Simulation summary

According to HSE06 on r2SCAN geometries, a Ga atom (bonded to 5 O; to 6 O without the defect; 3.65 Å from the defect) at an O vacancy holding two H (charge 0; as two H on metals; the missing O was bonded to 1 Ga and 3 Zn; nearest metals Zn at 1.7 Å, Zn at 1.9 Å, Zn at 2.5 Å, Ga at 3.1 Å and In at 3.4 Å) in amorphous InGaZnO4 (remark: such values missed their lab check; a learned potential made the glass) has a ⁷¹Ga quadrupole coupling C_Q (eQV_zz/h) of 15.4 MHz.